First-principles data

La$_{2}$Ag$_{3}$Pd (Pmm2) was studied in r²SCAN, where its density of states within about 0.2 eV of the Fermi level equals 0.724 states/eV per atom.